1. gas-phase negative ion formation via e⁻ + RuF(CO)3 → Ru(CO)3 + F⁻: B2GP-PLYP-D3(BJ)//ωB97X-D3(BJ) (remark: not checked against measurements) 0 K thermochemical limit for the reaction 0.57 eV
2. ferroelectric LiTaO3 (R3c), Al at an interstitial site, using elemental reference phases for the atomic chemical potentials: rev-vdW-DF2 with HSE06 band edges (remark: a lower state may be missing; the guest may have taken a host atom's site; not checked against measurements) defect formation energy E^f for a mid-gap Fermi level -4.53 eV, favoured charge state with the Fermi energy at the middle of the band gap 3 e
3. reaction CCHCH2CCCH2CH2CO* + O* → CCHCHCCCH2CH2CO* + OH* on the Ir(211) surface: RPBE//rev-vdW-DF2 (remark: not checked against measurements) reaction energy E_rxn, non-interacting separate adsorbates -0.35 eV
4. the gas-phase dissociative electron attachment e⁻ + SbH2(NHMe) → SbH(NHMe) + H⁻: ωB97M-V//ωB97X-D3(BJ) (remark: not checked against measurements) 0 K thermochemical limit for the reaction 1.92 eV
5. amorphous SiO2 with 4.1 OH per nm², (2,4-dimethylpentadienyl)(ethylcyclopentadienyl)ruthenium adsorbed on a full inhibitor layer of (dimethylamino)trimethylsilane (bound by SiMe3(NMe2) + H* → SiC3H9* + C2H7N; 2.8 per nm²), 1.45 nm² cell: rev-vdW-DF2//r²SCAN+rVV10 (remark: not checked against measurements; one patch of a glass that a learned potential made; the slab has a lower form) E_ads of the molecule (negative = bound) -0.47 eV
6. gaseous TeCl4, name: tellurium tetrachloride: binary-encounter-Bethe (BEB) theory on Hartree-Fock orbitals with an ωB97M-V threshold (remark: not checked against measurements) total electron ionization (EI) cross-section maximum 16.1 Å², electron energy at the ionization cross section maximum 70 eV
7. the gas-phase dissociation GeMe2(iPr)⁺ → GeMe2 + iPr⁺: ωB97M-V//ωB97X-D3(BJ) (remark: not checked against measurements; a structure keeps a stray imaginary mode) dissociation energy (T = 0 K) 2.81 eV
8. reversible dissociation of C2H4N4(aq) to C2H3N4⁻(aq) and H⁺(aq), ligand, in any protonation state: 3-amino-1,2,4-triazole: ωB97M-V/SMD//B3LYP-D4 with 12 explicit outer waters plus a DLPNO-CCSD(T) correction found without them (remark: the method's mean absolute error on like measurements is 1.0 log units) acid dissociation constant (pKa) at 25 °C 10.4